## rhombohedral ordered ZnS0.2Te0.8 (R-3m, no. 166)
r2SCAN results
formation energy: -0.27 eV atom⁻¹